Calculated properties

When LiRu₇Rh₄ in P6̄m2, #187 (spin-orbit: if heavy) is calculated with phonons alone in r²SCAN, at 300 K, the resistivity due to phonon scattering at room temperature, calculated with the r2SCAN functional and any correction for spin-orbit interaction is 10.74 μΩ·cm and the electronic mean free path ℓ at room temperature from r²SCAN, with any spin–orbit coupling correction included is 6.6 nm.

When Na₃CaLaN in P3m1, #156 (spin-orbit: if heavy) is calculated with phonons alone in r²SCAN, at 300 K, the resistivity due to phonon scattering at room temperature, calculated with the r2SCAN functional and any correction for spin-orbit interaction is 60.72 μΩ·cm and the electronic mean free path ℓ at room temperature from r²SCAN, with any spin–orbit coupling correction included is 5.6 nm.

We ran phonons alone in r²SCAN, at 300 K on LiRh₂Ga₃ in P3̄m1, #164 (spin-orbit: if heavy) and found that its resistivity due to phonon scattering at room temperature, calculated with the r2SCAN functional and any correction for spin-orbit interaction is 18.37 μΩ·cm and its electronic mean free path ℓ at room temperature from r²SCAN, with any spin–orbit coupling correction included is 6.2 nm.

When Na₅Ca₂LaN₂ in P3m1, #156 (spin-orbit: if heavy) is calculated with phonons alone in r²SCAN, at 300 K, the resistivity due to phonon scattering at room temperature, calculated with the r2SCAN functional and any correction for spin-orbit interaction is 7.40 μΩ·cm and the electronic mean free path ℓ at room temperature from r²SCAN, with any spin–orbit coupling correction included is 29.2 nm.

We ran the Boltzmann equation for a metal (on r²SCAN's electron-phonon coupling, with PBEsol's spin-orbit correction) on Cs₃In₆Sb₂As₄ in Immm, #71 (spin-orbit: if heavy) and found that its resistivity due to phonon scattering at room temperature, calculated with the r2SCAN functional and any correction for spin-orbit interaction is 50.25 μΩ·cm, its phonon-limited resistivity along the most conductive direction at room temperature is 20.88 μΩ·cm, its ratio of the largest to the smallest principal resistivity is 72.26, its electronic mean free path ℓ at room temperature from r²SCAN, with any spin–orbit coupling correction included is 7.7 nm, its Drude relaxation time at room temperature (r2SCAN, with any spin-orbit correction) is 7.5 fs and its 300 K resistivity of 8-nm-wide square nanowires from r2SCAN, corrected for spin-orbit interaction where applicable is 30.4 μΩ·cm.

We ran phonons alone in r²SCAN, at 300 K on Ti₂Zn₃Al₃ in Pmmm, #47 (spin-orbit: if heavy) and found that its resistivity due to phonon scattering at room temperature, calculated with the r2SCAN functional and any correction for spin-orbit interaction is 9.44 μΩ·cm and its electronic mean free path ℓ at room temperature from r²SCAN, with any spin–orbit coupling correction included is 16.4 nm.

When Sc₂InC MAX phase (spin-orbit: if heavy) is calculated with phonons alone in r²SCAN, at 300 K, the resistivity due to phonon scattering at room temperature, calculated with the r2SCAN functional and any correction for spin-orbit interaction is 18.86 μΩ·cm and the electronic mean free path ℓ at room temperature from r²SCAN, with any spin–orbit coupling correction included is 15.0 nm.

We ran the Boltzmann equation for a metal (on r²SCAN's electron-phonon coupling, with PBEsol's spin-orbit correction) on LuPd₂Ag₂ in C2/m, #12 (spin-orbit: if heavy) and found that its resistivity due to phonon scattering at room temperature, calculated with the r2SCAN functional and any correction for spin-orbit interaction is 10.45 μΩ·cm, its phonon-limited resistivity along the most conductive direction at room temperature is 9.98 μΩ·cm, its ratio of the largest to the smallest principal resistivity is 1.15, its electronic mean free path ℓ at room temperature from r²SCAN, with any spin–orbit coupling correction included is 12.9 nm, its Drude relaxation time at room temperature (r2SCAN, with any spin-orbit correction) is 17.1 fs and its 300 K resistivity of 8-nm-wide square nanowires from r2SCAN, corrected for spin-orbit interaction where applicable is 22.3 μΩ·cm.

When Zr₂N in P4₂/mnm, #136 (spin-orbit: if heavy) is calculated with phonons alone in r²SCAN, at 300 K, the resistivity due to phonon scattering at room temperature, calculated with the r2SCAN functional and any correction for spin-orbit interaction is 27.27 μΩ·cm and the electronic mean free path ℓ at room temperature from r²SCAN, with any spin–orbit coupling correction included is 5.8 nm.

We ran phonons alone in r²SCAN, at 300 K on Ni₃CdGaGe in P6̄m2, #187 (spin-orbit: if heavy) and found that its resistivity due to phonon scattering at room temperature, calculated with the r2SCAN functional and any correction for spin-orbit interaction is 13.35 μΩ·cm and its electronic mean free path ℓ at room temperature from r²SCAN, with any spin–orbit coupling correction included is 8.1 nm.

When La₂AsTe in P4/mmm, #123 (spin-orbit: if heavy) is calculated with the Boltzmann equation for a metal (on r²SCAN's electron-phonon coupling, with PBEsol's spin-orbit correction), the resistivity due to phonon scattering at room temperature, calculated with the r2SCAN functional and any correction for spin-orbit interaction is 23.74 μΩ·cm, the r2SCAN electron-phonon resistivity at room temperature in the lowest-resistivity direction, including any SOC correction is 23.10 μΩ·cm, the ρ_max/ρ_min over directions (r2SCAN, SOC-corrected where applicable) is 1.09, the electronic mean free path ℓ at room temperature from r²SCAN, with any spin–orbit coupling correction included is 9.4 nm, the electron momentum relaxation time at room temperature (Drude model) is 13.1 fs and the 300 K resistivity of 8-nm-wide square nanowires from r2SCAN, corrected for spin-orbit interaction where applicable is 42.8 μΩ·cm.

We ran phonons alone in r²SCAN, at 300 K on Ti₃Zn₄Al₅ in Pmmm, #47 (spin-orbit: if heavy) and found that its resistivity due to phonon scattering at room temperature, calculated with the r2SCAN functional and any correction for spin-orbit interaction is 9.01 μΩ·cm and its electronic mean free path ℓ at room temperature from r²SCAN, with any spin–orbit coupling correction included is 17.3 nm.

When Sc₂Mg₁₂N₃ in R3̄m, #166 (spin-orbit: if heavy) is calculated with phonons alone in r²SCAN, at 300 K, the resistivity due to phonon scattering at room temperature, calculated with the r2SCAN functional and any correction for spin-orbit interaction is 10.86 μΩ·cm and the electronic mean free path ℓ at room temperature from r²SCAN, with any spin–orbit coupling correction included is 17.7 nm.

When Ta₃Os in Pm3̄n, #223 (spin-orbit: if heavy) is calculated with the Boltzmann equation for a metal (on r²SCAN's electron-phonon coupling, with PBEsol's spin-orbit correction), the resistivity due to phonon scattering at room temperature, calculated with the r2SCAN functional and any correction for spin-orbit interaction is 25.77 μΩ·cm, the r2SCAN electron-phonon resistivity at room temperature in the lowest-resistivity direction, including any SOC correction is 25.77 μΩ·cm, the ρ_max/ρ_min over directions (r2SCAN, SOC-corrected where applicable) is 1.00, the electronic mean free path ℓ at room temperature from r²SCAN, with any spin–orbit coupling correction included is 5.0 nm, the Drude relaxation time at room temperature (r2SCAN, with any spin-orbit correction) is 9.9 fs and the 300 K resistivity of 8-nm-wide square nanowires from r2SCAN, corrected for spin-orbit interaction where applicable is 35.5 μΩ·cm.

When Hf₂BAs in P6₃/mmc, #194 (spin-orbit: if heavy) is calculated with the Boltzmann equation for a metal (on r²SCAN's electron-phonon coupling, with PBEsol's spin-orbit correction), the resistivity due to phonon scattering at room temperature, calculated with the r2SCAN functional and any correction for spin-orbit interaction is 20.51 μΩ·cm, the r2SCAN electron-phonon resistivity at room temperature in the lowest-resistivity direction, including any SOC correction is 18.61 μΩ·cm, the ρ_max/ρ_min over directions (r2SCAN, SOC-corrected where applicable) is 1.38, the electronic mean free path ℓ at room temperature from r²SCAN, with any spin–orbit coupling correction included is 10.7 nm, the electron momentum relaxation time at room temperature (Drude model) is 15.8 fs and the 300 K resistivity of 8-nm-wide square nanowires from r2SCAN, corrected for spin-orbit interaction where applicable is 35.6 μΩ·cm.

We ran the Boltzmann equation for a metal (on r²SCAN's electron-phonon coupling, with PBEsol's spin-orbit correction) on PdAgAu in I4₁/amd, #141 (spin-orbit: if heavy) and found that its resistivity due to phonon scattering at room temperature, calculated with the r2SCAN functional and any correction for spin-orbit interaction is 3.71 μΩ·cm, its r2SCAN electron-phonon resistivity at room temperature in the lowest-resistivity direction, including any SOC correction is 3.36 μΩ·cm, its ρ_max/ρ_min over directions (r2SCAN, SOC-corrected where applicable) is 1.39, its electronic mean free path ℓ at room temperature from r²SCAN, with any spin–orbit coupling correction included is 43.8 nm, its electron momentum relaxation time at room temperature (Drude model) is 47.9 fs and its 300 K resistivity of 8-nm-wide square nanowires from r2SCAN, corrected for spin-orbit interaction where applicable is 23.2 μΩ·cm.

When Ni₃ZnGe₂ in P6/mmm, #191 (spin-orbit: if heavy) is calculated with phonons alone in r²SCAN, at 300 K, the resistivity due to phonon scattering at room temperature, calculated with the r2SCAN functional and any correction for spin-orbit interaction is 13.80 μΩ·cm and the electronic mean free path ℓ at room temperature from r²SCAN, with any spin–orbit coupling correction included is 8.8 nm.